First-principles data

According to PBEsol on r2SCAN+rVV10 geometries, a freestanding (001)-oriented HfO2 thin film 6 cation layers thick, cut from the ferroelectric orthorhombic Pca2_1 phase (polar axis c, with 1 H2O taken up on each face per 26 Å² cell, faces named by its polarization as cut) (remark: the same calculation in r2SCAN+rVV10 missed its lab check; the film left that phase as it relaxed, and what it became depends on the search; rough, as the bare film leaves this phase) has an energy of adsorption on the initially bare film, per H2O (negative when energetically favoured) of -1.392 eV.